Simulation summary

Fe6Pd3PtNi4 (P1) by DFT-HSE06 (remark: doubtful: it includes the strain energy of another functional's geometry) → energy of mixing from Fe3Pt2Ni2 and Fe3Pd2Ni2 in the C2/m structure -10.91 meV/atom